First-principles data

* a-ZrO₂/crystalline NbTiC₂ interface, with 7 O/nm² at the interface: r2SCAN (remark: a learned potential made the glass) work function of the separated electrode 5.299 eV
* a-ZrO₂/crystalline Ir₃Hf interface, with 4.5 O/nm² at the interface: r2SCAN (remark: a learned potential made the glass) work function of the separated electrode 5.032 eV, unrelaxed work of separation 4.028 J m⁻²